When Hf4Ca3SnO12 (Im-3, No. 204) is calculated with PBEsol, the density is 7.336 g/cm³, the mean distance to the nearest neighbour is 2.151 Å, the lattice constant a is 8.033 Å and the mean distance from Ca to its 4 nearest neighbours is 2.324 Å.